{"compound": "ZnInGa₂As₃Te", "space_group": "Pc", "method": "HSE06 with spin-orbit coupling", "band gap with spin-orbit coupling in HSE06 [eV]": 1.02, "spin splitting at the valence edge in HSE06 [meV]": 0.000, "linear coefficient of the valence edge's spin splitting in HSE06 [eV Å]": 0.27, "share of Rashba's pattern in the valence edge's spins in HSE06 [%]": 55, "share of the valence edge's spins on one axis in HSE06 [%]": 100, "overall share of the valence edge's spins on one axis in HSE06 [%]": 95}
{"compound": "Ba2IrNbO6", "space_group": "Fm-3m", "method": "HSE06 with spin-orbit coupling", "band gap with spin-orbit coupling in HSE06 [eV]": 2.80, "spin splitting at the valence edge in HSE06 [meV]": 0.000, "linear coefficient of the valence edge's spin splitting in HSE06 [eV Å]": 0.00, "share of Rashba's pattern in the valence edge's spins in HSE06 [%]": 0.00, "spin splitting at the conduction edge in HSE06 [meV]": 0.000, "linear coefficient of the conduction edge's spin splitting in HSE06 [eV Å]": 0.00}